Calculations on tetragonal RuRh in P4/mmm with DFT (r2SCAN) (remark: doubtful) yield a mass density of 12.40 g cm⁻³.
Calculations on Pb4TeS3 in Pm-3m with DFT-PBEsol yield a mass density of 7.884 g cm⁻³, an average nearest-neighbour interatomic distance of 3.026 Å, a unit-cell parameter a of 6.052 Å, a mean interatomic distance between tellurium and its 6 nearest neighbouring atoms of 3.026 Å and a mean interatomic distance between sulfur and its 6 nearest neighbouring atoms of 3.026 Å.
Calculations on cubic Na4BrCl3 in Pm-3m with DFT-PBEsol yield a mass density of 2.517 g cm⁻³, an average nearest-neighbour interatomic distance of 2.842 Å, a unit-cell parameter a of 5.683 Å, a mean interatomic distance between chlorine and its 6 nearest neighbouring atoms of 2.842 Å and a mean interatomic distance between bromine and its 6 nearest neighbouring atoms of 2.842 Å.
Calculations on tetragonal Ta3Al5 in P4/mmm with DFT-PBEsol yield a mass density of 8.775 g cm⁻³, an average nearest-neighbour interatomic distance of 2.786 Å, a unit-cell parameter a of 3.939 Å, a unit-cell edge length c of 8.264 Å and a Ta-site bond length averaged over the 12 nearest neighbours of 2.831 Å.
With DFT-PBEsol, we obtain for hexagonal close-packed Re a mass density of 21.24 g cm⁻³, an average nearest-neighbour interatomic distance of 2.731 Å, a unit-cell parameter a of 2.751 Å, a unit-cell edge length c of 4.443 Å and a Re-site bond length averaged over the 12 nearest neighbours of 2.741 Å. Experimentally, Re (P63/mmc) has a density of 21.02 g/cm³ (at STP) and a = 2.76, c = 4.458 Å (293 K).
Calculations on trigonal AuPd2In in P-3m1 with DFT-PBEsol yield a mass density of 13.04 g cm⁻³, an average nearest-neighbour interatomic distance of 2.740 Å, a unit-cell parameter a of 2.994 Å, a unit-cell edge length c of 8.606 Å and a Pd-site bond length averaged over the 12 nearest neighbours of 2.877 Å.
Calculations on B2 IrAl in Pm-3m (-1.5% biaxial strain in the (001) plane) with DFT-PBEsol yield a mass density of 13.75 g cm⁻³, an average nearest-neighbour interatomic distance of 2.582 Å, a minimum first-shell coordination distance d_min of Ir of 2.582 Å, a maximum first-shell Ir–neighbour separation r_max of 2.582 Å and an out-of-plane strain normal to (001) of 2.161 %. When unstrained IrAl (Pm-3m) is measured, the density is 13.709 g/cm³ (X-ray).
Calculations on trigonal Ti4Mo2CN in P-3m1 with DFT (r2SCAN) yield a mass density of 6.406 g cm⁻³, an average nearest-neighbour interatomic distance of 2.284 Å, a unit-cell parameter a of 2.929 Å, a unit-cell edge length c of 14.28 Å and a Mo-site bond length averaged over the 12 nearest neighbours of 2.914 Å.